harmonic transition-state theory on optB88-vdW//rev-vdW-DF2 run on oxygen atom transfer from adsorbed MoO((CH3)3CN) to the Mo(111) surface leaving adsorbed Mo((CH3)3CN) (remark: the same calculation in rev-vdW-DF2 missed its lab check on barriers) finished: log10 of the forward rate coefficient in s⁻¹ at 200 °C = 0.8, log10 of the forward rate coefficient in s⁻¹ at 300 °C = 2.9, log10 of the forward rate coefficient in s⁻¹ at 400 °C = 4.4, log10 of the backward rate constant in site⁻¹ s⁻¹ at 300 °C and unit coverages = 8.5
harmonic transition-state theory on RPBE//rev-vdW-DF2 run on reaction Ru(tmm)(CO)3* + O* → Ru(CH2C(CH)CH2)(CO)3* + OH* on Ru(0001) precovered with 10.1 O per nm², 1.59 nm² cell, tmm: trimethylenemethane (remark: may be too fast, as any rise to the separated fragments isn't counted) finished: log₁₀(k1/s⁻¹), forward step, per site with θ = 1 for each adsorbed reactant, T = 200 °C = -5.9, log₁₀(k1/s⁻¹), forward step, per site with θ = 1 for each adsorbed reactant, T = 300 °C = -2.7, log₁₀(k1/s⁻¹), forward step, per site with θ = 1 for each adsorbed reactant, T = 400 °C = -0.4